First-principles data

HSE06 on r2SCAN geometries gives an O atom (bonded to 1 In and 2 Ga; 2.56 Å from the defect) at an O vacancy (charge +2; the missing O was bonded to 1 In and 2 Ga; nearest metals Ga at 1.8 Å, Ga at 2.2 Å, In at 2.7 Å, Ga at 3.5 Å and Ga at 3.5 Å) in a-InGaO (In:Ga = 1:2) (remark: such values missed their lab check; a learned potential made the glass; includes a lasting rearrangement of the glass) a ¹⁷O NMR quadrupolar coupling parameter C_Q of 6.37 MHz.
r2SCAN predicts that an O atom (bonded to 1 In, 1 Ga and 1 Zn; 2.00 Å from the defect) at interstitial H (charge +1; as a hydroxyl; nearest metals In at 2.6 Å, In at 2.6 Å, Zn at 2.8 Å, In at 2.8 Å and Zn at 3.0 Å) in InGaZnO$_{4}$ (amorphous, low density, 4.75 g/cm³) (remark: such values missed their lab check; a learned potential made the glass) has a ¹⁷O NMR quadrupolar coupling parameter C_Q of 3.88 MHz and a η$_{Q}$ of 0.33.
r2SCAN predicts that an O atom (bonded to 2 In and 2 Ga; 3.01 Å from the defect) at an O vacancy (charge 0; the missing O was bonded to 2 In and 2 Zn; nearest metals In at 1.3 Å, In at 1.8 Å, Zn at 2.3 Å, Zn at 2.7 Å and Ga at 3.5 Å) in amorphous 2:1:1 indium-gallium-zinc oxide (remark: such values missed their lab check; a learned potential made the glass; includes a lasting rearrangement of the glass; the sign means little, as η is near 1) has a ¹⁷O NMR quadrupolar coupling parameter C_Q of 2.38 MHz and a η$_{Q}$ of 0.99.
LAK on r2SCAN geometries gives an O atom (bonded to 3 In and 1 Ga; 3.24 Å from the defect) at an O vacancy holding one H (charge -1; as H on metal; the missing O was bonded to 3 In and 1 Ga; nearest metals Ga at 1.6 Å, In at 1.7 Å, In at 2.3 Å, In at 2.5 Å and Ga at 3.7 Å) in amorphous 3:2:1 indium-gallium-zinc oxide (remark: such values missed their lab check; a learned potential made the glass; it may ionize in a larger cell; metals trap two of the electrons, and in HSE06 such forms are almost never as stable as charge +1) a ¹⁷O NMR quadrupolar coupling parameter C_Q of -1.95 MHz.
HSE06 on r2SCAN geometries predicts that an O atom (bonded to 3 In; 3.03 Å from the defect) (the higher in coupling of 2 such) at an O vacancy (charge 0; the missing O was bonded to 4 In; nearest metals In at 1.6 Å, In at 1.8 Å, In at 2.2 Å, In at 2.5 Å and In at 3.6 Å) in In$_{2}$O$_{3}$ in the amorphous state (remark: such values missed their lab check; a learned potential made the glass) has a ¹⁷O NMR quadrupolar coupling parameter C_Q of 4.12 MHz.
r2SCAN predicts that an O atom (bonded to 2 Ga and 2 Zn at 1.85 to 2.11 Å) in a-GaZnO (Ga:Zn = 1:1) (undefected host, quenched structure no. 2) (remark: such values missed their lab check; a learned potential made the glass) has a ¹⁷O NMR quadrupolar coupling parameter C_Q of 1.86 MHz and a η$_{Q}$ of 0.34.
LAK on r2SCAN geometries predicts that an O atom (of a hydroxyl; neighbours In at 2.18 Å (which has 5 O), In at 2.19 Å (5 O); H at 0.982 Å; 0.98 Å from the defect) at interstitial H (charge +1; as a hydroxyl; nearest metals In at 2.6 Å, In at 2.6 Å, In at 3.0 Å, In at 3.1 Å and In at 3.2 Å) in amorphous 10:1:1 indium-gallium-zinc oxide (remark: such values missed their lab check; a learned potential made the glass; includes a lasting rearrangement of the glass; the sign means little, as η is near 1) has a ¹⁷O NMR quadrupolar coupling parameter C_Q of 5.55 MHz and a η$_{Q}$ of 0.95.
r2SCAN predicts that an O atom (bonded to 2 Ga; 3.75 Å from the defect) at interstitial H (charge +1; as a hydroxyl; nearest metals Ga at 2.5 Å, Zn at 2.6 Å, Ga at 2.8 Å, Ga at 3.4 Å and Zn at 3.5 Å) in amorphous Ga-Zn oxide (Ga:Zn = 5:1) (remark: such values missed their lab check; a learned potential made the glass; includes a lasting rearrangement of the glass) has a ¹⁷O NMR quadrupolar coupling parameter C_Q of -5.12 MHz and a η$_{Q}$ of 0.79.
LAK on r2SCAN geometries predicts that an O atom (bonded to 2 Ga and 1 Zn at 1.80 to 2.07 Å) in amorphous 1:1:2 indium-gallium-zinc oxide (undefected host, quenched structure no. 2) (remark: such values missed their lab check; a learned potential made the glass) has a ¹⁷O NMR quadrupolar coupling parameter C_Q of 4.30 MHz.
r2SCAN with semicore states predicts that an O atom (bonded to 3 Zn at 1.88 to 1.96 Å) in amorphous In-Zn oxide (In:Zn = 1:3) (defect-free, quenched sample 1) (remark: such values missed their lab check; a learned potential made the glass; the sign means little, as η is near 1) has a ¹⁷O NMR quadrupolar coupling parameter C_Q of -3.75 MHz.
LAK on r2SCAN geometries gives an O atom (bonded to 2 In and 1 Ga; to 3 In and 1 Ga without the defect; 3.71 Å from the defect) at interstitial H (charge -1; as a hydroxyl; nearest metals In at 2.5 Å, In at 2.7 Å, In at 2.7 Å, In at 2.7 Å and In at 2.8 Å) in a-InGaO (In:Ga = 3:1) (remark: such values missed their lab check; a learned potential made the glass; it may ionize in a larger cell; metals trap two of the electrons, and in HSE06 such forms are almost never as stable as charge +1) a ¹⁷O NMR quadrupolar coupling parameter C_Q of 2.90 MHz.
r2SCAN gives an O atom (bonded to 1 In, 1 Ga and 1 Zn; 2.56 Å from the defect) at an O vacancy holding two H (charge 0; as two H on metals; the missing O was bonded to 1 In and 3 Zn; nearest metals Zn at 1.9 Å, Zn at 2.1 Å, Zn at 2.3 Å, In at 2.6 Å and Zn at 3.1 Å) in amorphous 1:1:4 indium-gallium-zinc oxide (remark: such values missed their lab check; a learned potential made the glass) a ¹⁷O NMR quadrupolar coupling parameter C_Q of 2.62 MHz and a η$_{Q}$ of 0.30.
r2SCAN with semicore states gives an O atom (bonded to 1 In and 2 Ga at 1.82 to 2.27 Å) in amorphous In-Ga oxide (In:Ga = 1:1) (defect-free, quenched sample 4) (remark: such values missed their lab check; a learned potential made the glass) a ¹⁷O NMR quadrupolar coupling parameter C_Q of 5.29 MHz.
r2SCAN gives an O atom (bonded to 4 Zn; 3.08 Å from the defect) at interstitial H (charge +1; as a hydroxyl; nearest metals Zn at 2.4 Å, Zn at 2.5 Å, Zn at 2.5 Å, Zn at 2.6 Å and Zn at 2.6 Å) in amorphous Ga-Zn oxide (Ga:Zn = 1:5) (remark: such values missed their lab check; a learned potential made the glass) a ¹⁷O NMR quadrupolar coupling parameter C_Q of 1.95 MHz and a η$_{Q}$ of 0.26.
HSE06 on r2SCAN geometries gives an O atom (bonded to 1 In, 1 Ga and 1 Zn; 2.23 Å from the defect) at interstitial H (charge +1; as a hydroxyl; nearest metals Ga at 2.4 Å, In at 2.6 Å, In at 2.7 Å, In at 3.0 Å and Ga at 3.3 Å) in amorphous In-Ga-Zn oxide (In:Ga:Zn = 2:2:1) (remark: such values missed their lab check; a learned potential made the glass; includes a lasting rearrangement of the glass) a ¹⁷O NMR quadrupolar coupling parameter C_Q of 4.07 MHz.
r2SCAN gives an O atom (bonded to 3 Ga; 2.33 Å from the defect) at an O vacancy holding two H (charge 0; as two H on metals; the missing O was bonded to 4 Ga; nearest metals Ga at 1.8 Å, Ga at 2.1 Å, Ga at 2.2 Å, Ga at 2.3 Å and Ga at 3.2 Å) in Ga$_{2}$O$_{3}$ in the amorphous state (remark: such values missed their lab check; a learned potential made the glass) a ¹⁷O NMR quadrupolar coupling parameter C_Q of 4.32 MHz and a η$_{Q}$ of 0.68.
HSE06 on r2SCAN geometries gives an O atom (bonded to 1 In, 1 Ga and 1 Zn; 3.50 Å from the defect) at an O vacancy (charge +2; the missing O was bonded to 3 In; nearest metals In at 2.3 Å, In at 2.5 Å, In at 2.7 Å, Ga at 3.3 Å and Ga at 3.9 Å) in amorphous 1:2:1 indium-gallium-zinc oxide (remark: such values missed their lab check; a learned potential made the glass) a ¹⁷O NMR quadrupolar coupling parameter C_Q of 4.78 MHz.
LAK on r2SCAN geometries gives an O atom (bonded to 3 In and 1 Zn at 1.98 to 2.27 Å) in amorphous In-Ga-Zn oxide (In:Ga:Zn = 3:1:1) (defect-free, quenched sample 4) (remark: such values missed their lab check; a learned potential made the glass) a ¹⁷O NMR quadrupolar coupling parameter C_Q of 1.69 MHz.
HSE06 on r2SCAN geometries gives an O atom (bonded to 1 Ga and 2 Zn; to 1 In, 1 Ga and 2 Zn without the defect; 2.91 Å from the defect) at interstitial H (charge -1; as H on metal; nearest metals Zn at 1.6 Å, Zn at 1.6 Å, In at 2.7 Å, Zn at 3.1 Å and Zn at 3.2 Å) in amorphous In-Ga-Zn oxide (In:Ga:Zn = 1:3:6) (remark: such values missed their lab check; a learned potential made the glass; usually not the lowest form at this charge; includes a lasting rearrangement of the glass) a ¹⁷O NMR quadrupolar coupling parameter C_Q of 3.85 MHz.
r2SCAN gives an O atom (bonded to 2 Ga and 2 Zn at 1.84 to 2.37 Å) in amorphous In-Ga-Zn oxide (In:Ga:Zn = 4:2:3) (defect-free, quenched sample 2) (remark: such values missed their lab check; a learned potential made the glass) a ¹⁷O NMR quadrupolar coupling parameter C_Q of -3.03 MHz and a η$_{Q}$ of 0.74.
HSE06 on r2SCAN geometries predicts that an O atom (bonded to 2 In, 1 Ga and 1 Zn; to 1 In, 1 Ga and 1 Zn without the defect; 3.27 Å from the defect) at an O vacancy holding one H (charge +1; as H on metal; the missing O was bonded to 3 In; nearest metals In at 2.0 Å, In at 2.3 Å, In at 2.5 Å, Zn at 3.6 Å and In at 3.7 Å) in amorphous 3:1:2 indium-gallium-zinc oxide (remark: such values missed their lab check; a learned potential made the glass) has a ¹⁷O NMR quadrupolar coupling parameter C_Q of -3.56 MHz.
r2SCAN gives an O atom (bonded to 3 In and 1 Zn at 1.95 to 2.26 Å) in amorphous 2:1:2 indium-gallium-zinc oxide (undefected host, quenched structure no. 2) (remark: such values missed their lab check; a learned potential made the glass) a ¹⁷O NMR quadrupolar coupling parameter C_Q of 1.97 MHz and a η$_{Q}$ of 0.63.
LAK on r2SCAN geometries predicts that an O atom (bonded to 4 In; 3.31 Å from the defect) at an O vacancy holding one H (charge -1; as H on metal; the missing O was bonded to 1 Ga and 2 Zn; nearest metals In at 1.6 Å, In at 1.8 Å, Zn at 1.9 Å, Zn at 3.5 Å and In at 3.6 Å) in amorphous In-Ga-Zn oxide (In:Ga:Zn = 5:1:3) (remark: such values missed their lab check; a learned potential made the glass; it may ionize in a larger cell; metals trap two of the electrons, and in HSE06 such forms are almost never as stable as charge +1) has a ¹⁷O NMR quadrupolar coupling parameter C_Q of 2.59 MHz.
HSE06 on r2SCAN geometries gives an O atom (bonded to 1 In and 3 Zn; 2.84 Å from the defect) at an O vacancy holding one H (charge -1; as H on metal; the missing O was bonded to 1 In and 3 Zn; nearest metals Zn at 1.8 Å, Zn at 2.1 Å, In at 2.2 Å, Zn at 2.4 Å and Zn at 3.3 Å) in a-InZnO (In:Zn = 1:1) (remark: such values missed their lab check; a learned potential made the glass; it may ionize in a larger cell; metals trap two of the electrons, and in HSE06 such forms are almost never as stable as charge +1; the sign means little, as η is near 1) a ¹⁷O NMR quadrupolar coupling parameter C_Q of -1.72 MHz.
HSE06 on r2SCAN geometries gives an O atom (bonded to 1 In and 2 Zn; 3.59 Å from the defect) at interstitial H (charge -1; as H on metal; nearest metals Zn at 1.6 Å, In at 1.9 Å, Zn at 2.7 Å, Zn at 2.8 Å and Zn at 2.8 Å) in a-InZnO (In:Zn = 1:2) (remark: such values missed their lab check; a learned potential made the glass; the structure isn't a minimum in HSE06; usually not the lowest form at this charge; the sign means little, as η is near 1) a ¹⁷O NMR quadrupolar coupling parameter C_Q of -2.05 MHz.
HSE06 on r2SCAN geometries predicts that an O atom (bonded to 2 Ga and 1 Zn; 2.45 Å from the defect) at an O vacancy (charge 0; the missing O was bonded to 3 Ga; nearest metals Ga at 1.4 Å, Ga at 1.6 Å, Ga at 2.1 Å, Ga at 2.8 Å and Ga at 3.4 Å) in amorphous 1:4:1 indium-gallium-zinc oxide (remark: such values missed their lab check; a learned potential made the glass) has a ¹⁷O NMR quadrupolar coupling parameter C_Q of 5.22 MHz.